Simulation summary

| Crystal | System | Method | Remark | Shift in carbon 1s binding energy from that of carbon bonded to hydrogen and 2 carbon atoms in acetylacetone vapour [eV] |
|---|---|---|---|---|
| amorphous SiO₂ surface at a coverage of 4.1 OH per nm² | C atom (in a molecule with no bond to the surface; bonded to H and 2 C) of intact adsorbed acetylacetone (enol), coverage = 0.69/nm2 | PBEsol ΔSCF on r2SCAN+rVV10 geometries | not checked against measurements; one small patch, and a learned potential made the glass; the surface is metastable, as it has a lower form | -0.15 |